| Crystal | Symmetry | Case | Functional | Remark | Result |
|---|---|---|---|---|---|
| interstitial oxygen in amorphous indium gallium oxide (In:Ga = 3:1) | - | averaged over sites | HSE06 (relaxed in HSE06) | a learned potential made the glass; not checked against measurements; it may sooner change its charge at most sites; a lower hop is often missed | lowest single-hop barrier (charge 0, the O-O bond passes to another pair of O) 1.46 eV |
| bare Cu2O(111) | - | Si atom (bonded to 3 C and Cl) of intact adsorbed SiMe3Cl, coverage 0.81 per nm² | PBEsol ΔSCF on r2SCAN+rVV10 geometries | not checked against measurements; another termination may be more stable; the surface is metastable, as it has a lower form; includes a rearrangement of the slab; at best metastable, as a reacted form is lower; less sure, as electrons probably drifted into a level that the hole pulls down | core-level Si 2p3/2 binding-energy shift (relative to Si bonded to 3 C and Cl in gaseous SiMe3Cl) -0.08 eV |
| C₂SiTi₃ | P6₃/mmc | Mn substitutional on C | optB86b-vdW on r2SCAN geometries | - | magnetic moment of Mn 0 μB |
| amorphous indium gallium zinc oxide with an atomic ratio of In:Ga:Zn = 1:2:1 | - | Zn atom (bonded to 4 O at 1.87 to 2.06 Å), sample 7, generated by quenching, no defect introduced | r2SCAN with semicore states | such values missed their lab check; a learned potential made the glass | quadrupole coupling C_Q of ⁶⁷Zn -21.1 MHz |
| non-crystalline Ga-Zn oxide of metal composition Ga:Zn = 2:1 | - | O atom (bonded to 2 Ga and 1 Zn; 2.84 Å from the defect) at interstitial H (charge +1; as a hydroxyl; nearest metals Ga at 2.4 Å, Zn at 2.5 Å, Ga at 2.5 Å, Ga at 2.6 Å and Zn at 3.3 Å) | LAK on r2SCAN geometries | such values missed their lab check; a learned potential made the glass; the sign means little, as η is near 1 | quadrupole coupling C_Q of ¹⁷O -3.89 MHz |
| hexagonal ruthenium metal | P6_3/mmc, No. 194 | vanadium atoms randomly occupying ruthenium lattice sites, concentration of 12.0 per 100 host sites, no thermal vibrations, isotropic average | PBEsol + Kubo-Greenwood | - | residual resistivity 27.6 μΩ cm; residual resistivity per defect concentration 2.3 μΩ cm per % of sites |
| intergranular diffusion of Al along the Σ9 (221)[1-10] symmetric tilt boundary in fcc Ir | - | - | DFT-r2SCAN | this method missed its lab check | activation energy including any defect formation (along [1-10]) 2.23 eV; activation energy including any defect formation (along [11-4]) 3.07 eV; activation energy in the easiest direction minus the bulk's -1.87 eV; activation energy in the easiest direction minus the bulk's, plus the segregation energy -2.02 eV |
| the gas-phase protolysis Rh(CH2CHCH2)3 + CH3CH2OH → Rh(CH2CHCH2)2(CH3CH2O) + CH3CHCH2 | - | - | ωB97X-D3(BJ) | - | Rh-O distance (new bond in the first product) 2.00 Å; Rh-O Mayer bond order (new bond in the first product) 0.63; Hirshfeld charge on the Rh in the first product 0.44 e; H-C distance (new bond in the second product) 1.10 Å; H-C Mayer bond order (new bond in the second product) 0.96 |